Mg<sub>5</sub>CdO<sub>6</sub> (C2/m) by DFT-r2SCAN → volume increase of the Li-filled structure relative to the unfilled host 41.3 %, mean lithium intercalation potential -0.04 V, avg. E<sub>bind</sub> per interstitial Li atom -0.04 eV, lithium atoms accommodated per host formula unit 2, E<sub>hull</sub> of the Li-filled phase (that phase excluded from the hull) 297 meV/atom